Compound; Space group; Method; Computed band gap [eV]
Ba2SrBi2 intermetallic; P-3m1; r2SCAN+SOC; 0.32
D022 VNi3; I4/mmm; PBEsol; 0.00